CsGaSb₄Si₂Se₁₂ (P-42c), metal: Al, role: anode by r2SCAN+rVV10 → mean voltage with Al down to 0.05 V 0.40 V, capacity for Al down to 0.05 V 538 mAh/g, change of volume with Al down to 0.05 V 40 %
Au₃Ti₁₀N₉ (P-3m1), metal: Al, role: anode by r²SCAN → mean voltage with Al down to 0.05 V 0.11 V, capacity for Al down to 0.05 V 3026 mAh/g, change of volume with Al down to 0.05 V 304 %